Computed values

r2SCAN run on Fe3Pt2 [#123] finished: volume = 13.5 Å³ per atom
r2SCAN+rVV10 run on Sc2Se3 [#71] finished: volume = 24.1 Å³ per atom
r2SCAN+U run on Mg9V7O16 [#12] finished: largest atomic moment = 2.21 μB, magnetisation = 0.00 T, lead of parallel spins over the best other order = -234 meV per magnetic atom
r2SCANh run on Mg2ZnO3 [#160] finished: net moment = 0.00 μB per atom
r2SCAN+rVV10 run on Sc2Sn2O5 [Pcca] finished: volume = 14.8 Å³ per atom
r2SCANh run on CaHf2TaO6 [Immm] finished: net moment = 0.00 μB per atom
r2SCAN+rVV10 run on Cu2NiWS5 [#143] finished: volume = 17.1 Å³ per atom
SCAN run on nantokite (CuCl) finished: energy of formation = -0.54 eV per atom [experiment: formation enthalpy = -0.71 eV/atom (298 K)]
the RPA on the spins' coupling (on r2SCAN+U's orbitals) run on CoCrF7 [#1] finished: lead of parallel spins by the RPA = -47 meV per magnetic atom
HSE06 run on Ac5Ge8 [Fdd2] finished: energy of formation = -0.78 eV per atom
r2SCAN run on Co2Pd14S7 [#215] (remark: the magnetic order is undecided) finished: net moment = 0.18 μB per atom
r2SCAN run on VNi8Si2 [#71] finished: density = 7.93 g/cm³, energy above competing phases = 27 meV/atom, cohesive energy = 5.02 eV/atom, states at Fermi level = 0.35 per eV per atom
r2SCAN run on La2IrO4 [C2/m] finished: density = 8.30 g/cm³, energy above competing phases = 452 meV/atom, cohesive energy = 6.18 eV/atom, states at Fermi level = 0.04 per eV per atom
r2SCAN+rVV10 run on BeSb2 [#166] finished: density = 5.11 g/cm³, energy above competing phases = 498 meV/atom, cohesive energy = 2.65 eV/atom, states at Fermi level = 0.11 per eV per atom
r2SCAN+U run on Sr4NiO5 [R-3m] finished: energy of formation = -2.58 eV per atom
r2SCAN run on AuGaSiO5 [#12] finished: density = 6.73 g/cm³, energy above competing phases = 62 meV/atom, cohesive energy = 4.91 eV/atom